Calculated properties

gaseous Rh(OAc)3, name: tris(acetato)rhodium; r2SCAN-D4//ωB97X-D3(BJ) (remark: not checked against measurements); vertical ionization energy: 8.33 eV; adiabatic ionization energy: 8.22 eV; vertical electron affinity: 0.17 eV; adiabatic electron affinity: 1.65 eV; anion vertical detachment energy: 3.21 eV
gaseous SiMe3Et, name: ethyltrimethylsilane; ωB97M-V//ωB97X-D3(BJ) (remark: not checked against measurements); vertical ionization energy: 9.93 eV; adiabatic ionization energy: 8.80 eV
gaseous ZnMe(dmae), name: (2-dimethylaminoethoxo)(methyl)zinc; B2GP-PLYP-D3(BJ)//ωB97X-D3(BJ) (remark: not checked against measurements); vertical ionization energy: 8.81 eV; adiabatic ionization energy (the cation is rearranged): 7.67 eV
gaseous AsFCl2, name: dichlorofluoroarsine; ωB97M-V//ωB97X-D3(BJ); vertical ionization energy: 11.22 eV